{"formula": "orthorhombic ordered Sn0.375Si0.625", "sg": "No. 35", "case": "uniaxial strain ε = +1% along [100]", "xc": "DFT-PBEsol", "lattice constant a [Å]": 8.267, "lattice constant b [Å]": 8.272, "lattice constant c [Å]": 5.851, "density [g/cm³]": 4.122, "mean distance to the nearest neighbour [Å]": 2.474, "shortest distance from Si to its first shell of neighbours [Å]": 2.407}
{"formula": "CdZn3Sn2O8", "sg": "Imm2", "xc": "DFT-PBEsol", "lattice constant a [Å]": 6.107, "lattice constant b [Å]": 6.334, "lattice constant c [Å]": 8.881, "density [g/cm³]": 6.516, "mean distance to the nearest neighbour [Å]": 2.056}
{"formula": "monoclinic TiNbCN", "sg": "No. 8", "xc": "DFT-PBEsol", "lattice constant a [Å]": 13.39, "lattice constant b [Å]": 3.061, "lattice constant c [Å]": 6.141, "density [g/cm³]": 6.790, "mean distance to the nearest neighbour [Å]": 2.140, "β of the conventional cell [°]": 103.4}
{"formula": "rhombohedral KNbV2O8", "sg": "No. 148", "xc": "PBE+U", "lattice constant a [Å]": 5.428, "lattice constant c [Å]": 24.42}
{"formula": "orthorhombic ordered NiGe0.5Si0.5", "sg": "No. 26", "xc": "DFT-PBE", "lattice constant a [Å]": 3.410, "lattice constant b [Å]": 5.749, "lattice constant c [Å]": 5.299, "density [g/cm³]": 6.974, "mean distance to the nearest neighbour [Å]": 2.319, "shortest distance from Si to its first shell of neighbours [Å]": 2.291}
{"formula": "CdHgZnS3", "sg": "Cm", "xc": "DFT-r2SCAN", "lattice constant a [Å]": 13.45, "lattice constant b [Å]": 4.025, "lattice constant c [Å]": 5.767, "density [g/cm³]": 5.588, "mean distance to the nearest neighbour [Å]": 2.408, "β of the conventional cell [°]": 115.3}
{"formula": "trigonal ordered In0.5Al0.5Sb", "sg": "No. 156", "xc": "DFT-PBEsol", "lattice constant a [Å]": 4.470, "lattice constant c [Å]": 7.361, "density [g/cm³]": 5.022, "mean distance to the nearest neighbour [Å]": 2.710, "shortest distance from Al to its first shell of neighbours [Å]": 2.675, "longest distance from Al to its first shell of neighbours [Å]": 2.710}
{"formula": "beta-tridymite silicon(IV) oxide", "case": "uniaxial strain ε = +1.6% along [0001]", "xc": "DFT-PBEsol", "lattice constant a [Å]": 5.237, "lattice constant c [Å]": 8.720, "density [g/cm³]": 1.927, "mean distance to the nearest neighbour [Å]": 1.613, "shortest distance from O to its first shell of neighbours [Å]": 1.612, "longest distance from O to its first shell of neighbours [Å]": 1.621, "lab value": "unstrained SiO2 (high tridymite, P63/mmc): density = 2.2 g/cm³ (given as specific gravity); unstrained SiO2 (α-tridymite, P63/mmc): a = 5.01, c = 8.18 Å (hexagonal cell)"}
{"formula": "monoclinic ordered Hf0.5Zr0.5SSe", "sg": "No. 8", "case": "uniaxial strain ε = +2.25% along [001]", "xc": "PBE+D3(BJ)", "lattice constant a [Å]": 13.47, "lattice constant b [Å]": 3.659, "lattice constant c [Å]": 6.499, "density [g/cm³]": 5.840, "mean distance to the nearest neighbour [Å]": 2.589, "shortest distance from Se to its first shell of neighbours [Å]": 2.671}
{"formula": "tetragonal Ca3NiTaO7", "sg": "No. 107", "xc": "PBE+U", "lattice constant a [Å]": 3.905, "lattice constant c [Å]": 20.14}
{"formula": "trigonal ScAl2BN4", "sg": "No. 156", "xc": "DFT-r2SCAN", "lattice constant a [Å]": 3.087, "lattice constant c [Å]": 9.990, "density [g/cm³]": 3.338, "mean distance to the nearest neighbour [Å]": 1.789}
{"formula": "hexagonal PrNiAs", "sg": "No. 194", "xc": "DFT-PBE", "lattice constant a [Å]": 4.135, "lattice constant c [Å]": 16.35}